| Crystal | Case | Functional | Remark | Result |
|---|---|---|---|---|
| gas-phase dissociative ionization e⁻ + Zn(NEtMe) → Zn⁺ + NEtMe + 2 e⁻ | - | PBE0-D3(BJ)//ωB97X-D3(BJ) | not checked against measurements | thermochemical threshold at 0 K 9.68 eV |
| layered hexagonal (held flat) AlN with In on 33.3% of the cation sites | clamped to the wurtzite phase's (0001) plane at -3% biaxial strain, one quasi-random Al32In16N48 cell | HSE06 on r2SCAN+rVV10 geometries | not checked against measurements | valence band offset (this phase's VBM minus the wurtzite film's, aligned on the anions) 0.33 eV; anion-aligned CBM shift from the wurtzite film -0.70 eV |
| regular O atom near the interface of HfO2/SiO2 on Si(001) | 1.3 Å into the amorphous SiO2 from interface 1, the upper (001) face of Si against SiO2, total charge +1, reaction: H in a bond of the channel → H on the interface's O | HISS + transition-state theory with a kT/h prefactor | one path at one site in one model; not checked against measurements | log10 of the reverse-reaction rate per second with zero-point vibrational energy correction, 125 °C -5.0; log10 of the reverse-reaction rate per second with zero-point vibrational energy correction, 400 °C 2.6 |
| a-InGaZnO4 model prepared by cooling at 3 K/ps | Ga atom (bonded to 4 O; 3.91 Å from the defect) at an O vacancy holding two H (charge +2; as one H on metal and a hydroxyl; the missing O was bonded to 2 In and 1 Ga; nearest metals Ga at 1.9 Å, In at 2.0 Å, In at 2.3 Å, Ga at 3.3 Å and Zn at 3.6 Å) | DFT-r2SCAN | such values missed their lab check; a learned potential made the glass | nuclear quadrupole coupling constant C_Q of ⁷¹Ga -17.7 MHz; EFG asymmetry parameter η 0.75 |
| GaAs | substitutional silicon impurity at the arsenic site, defect with full tetrahedral symmetry, q = -1 | HSE06 at r2SCAN's lattice | - | mean Si–Ga distance over 4 neighbors of the defect Si atom in a 64-site cell with one k-point 2.375 Å |
| SiH2OC(CF3)(CHC(CF3)(O))/Cu(111) | - | rev-vdW-DF2 | some starts fell apart, so it may be short-lived | minimum adsorbate–surface O–Cu distance 2.10 Å; minimum adsorbate–surface Si–Cu distance 2.29 Å; minimum adsorbate–surface H–Cu distance 1.79 Å; longest oxygen-carbon bond length in the adsorbate 1.31 Å; longest C-C bond length in the adsorbate 1.55 Å; O–Si bond length in the adsorbate 1.74 Å |
| Ge–Si bond cleavage in GeH2(OH)-SiH3 (a cluster model of SiGe) by HF in aqueous solution | extra explicit waters: 3, etchant: 1 M, mechanism: associative, path: alternative to the lowest found | ωB97M-V/SMD//B3LYP-D4 | this method missed its lab check; ωB97M-V's barriers for Ge and SiGe are far above those from measured etch rates | Δ‡G at 25 °C (greatest increase from the reactants or any preceding local minimum) 156.6 kJ/mol |
| unmodified (10-10) surface of B4-type (wurtzite) ZnO | ligand transfer O* + COF2 → O-COF* + F*, which hands F to a top Zn atom (originally bonded to 3 O), simulation cell with a 1.34 nm² cross-section parallel to the surface | r2SCAN+rVV10 | not checked against measurements | intrinsic barrier from the adsorbed state 0.14 eV; TS energy relative to separated reactants -1.35 eV; Eb,rev 1.05 eV |